Calculated properties

An Au_C center in cubic diamond (C) (charge +1, spin 1, about C3v symmetry, nucleus: C with 4 C at 1.52 to 1.55 Å, 3.94 Å from the atom with the most spin, mean of 6 alike) was studied in hybrid DFT (HSE06), where its A_iso(¹³C) equals 16.5 MHz, its anisotropic ¹³C HFC A_aniso (A∥ = A_iso + 2A_aniso) equals 2.25 MHz, its N↑ − N↓ in the atom's Voronoi cell equals 0.034 electrons, its l = 0 projected spin population in the atom's PAW sphere equals 0.005 electrons and its net p-electron spin within the atom's projector augmented-wave sphere equals 0.021 electrons.

Within r2SCAN on HSE06 geometries, the (B_C–P_C) defect complex in 4H-SiC (4H polytype, charge +1, spin 1/2, on the quasi-cubic site of C and the quasi-cubic site of C, about C1 symmetry, nucleus: C with 4 Si at 1.85 to 1.90 Å, 3.1 Å from the atom with the most spin) (remark: in a test radical the isotropic part was over 25% off the all-electron value) is found to have an A_iso(¹³C) of 8.29 MHz and an anisotropic ¹³C HFC A_aniso (A∥ = A_iso + 2A_aniso) of 4.32 MHz.